First-principles data

compound	case	theory	remark	result
(2×2)-O_hcp/Ru(0001) at θ_O = 0.25	P atom (bonded to 3 Cl, and to Ru of the surface) of intact adsorbed PCl3, at a coverage of 0.99/nm²	RPBE ΔSCF on r2SCAN+rVV10 geometries	its lab check passed, but had no case like this; at best metastable, as a reacted form is lower	P 2p3/2 binding energy (referenced to the Fermi level, calibrated to one measured line) 132.00 eV
clean InP(110) surface	surface P atom (bonded to In, and to 3 O of the adsorbate; 0.5 Å above the adsorbate-free surface's top heavy atom) beside reacted RuO4 (split into O3Ru (on In and P) and O (on In and P)), at a coverage of 0.68/nm²	HSE06 ΔSCF on r2SCAN+rVV10 geometries	its lab check passed, but had no case like this; other products may be lower	EB(P 2p3/2) (adsorbate-free surface E_vac = 0, calibrated to one experimental line) 137.35 eV; EB(P 2p3/2) − EB(substrate P 2p3/2) 4.01 eV